Task: estimate the LAK result for KLi2CuO2 (potassium lithium copper oxide) [I4/mmm] (remark: doubtful: it includes the strain energy of another functional's geometry).
Answer: formation energy per atom -1.5 eV/atom

Task: estimate the TM result for hafnium indium carbide MAX phase.
Answer: DOS near E_F (about ±0.2 eV) 0.248 states/eV per atom

Task: estimate the PET-OMAD-S (machine-learned potential) result for Al5As4Sb [R3m] (on the lattice of Ga5As4Sb).
Answer: frequency of the lowest Γ-point optical mode (negative values denote imaginary frequencies) 41.97 cm-1

Q: What does MS-B86bl give for PbB2HfO6 [R-3]?
A: The calculated band gap is 4.4 eV.

Task: estimate the hybrid DFT (HSE06) result for Li2AgAl [F-43m].
Answer: DOS near E_F (about ±0.2 eV) 0.283 states/eV per atom and mean Fermi velocity ⟨v_F⟩ 11.44 10⁵ m/s

Q: What does DFT (PBEsol) give for Ta2NbN3 (tantalum niobium nitride) [P-62c]?
A: The calculated band gap is 0.0 eV.

Task: estimate the HSE06+BSE result for pyrochlore Lu2Ti2O7 [Fd-3m] (+1% biaxial strain in the (001) plane, other dimensions held).
Answer: refractive index n at 589 nm with electron-hole interaction 2.438

Task: estimate the HSE12s result for LuPd2Ag [C2/m].
Answer: volume 18 Å³ per atom

Task: estimate the GW (G0W0@r2SCAN) result for ZnGeO3 (zinc metagermanate) [Amm2].
Answer: calculated minimum direct energy gap 4.095 eV

Task: estimate the r2SCAN+D3(BJ) result for Zr3Zn2In intermetallic [P4/mmm].
Answer: DOS near E_F (about ±0.4 eV) 0.765 states/eV per atom

Task: estimate the SevenNet-0 (machine-learned potential) result for SrAu3Zn2 intermetallic [P6/mmm] (remark: without LO-TO splitting).
Answer: highest phonon wavenumber at q = 0 (without LO–TO splitting) 181 cm-1

Q: What does DFT (PBEsol) give for In2Al3As5 [Imm2]?
A: The frequency of the lowest Γ-point optical mode (negative values denote imaginary frequencies) is 48.46 cm-1.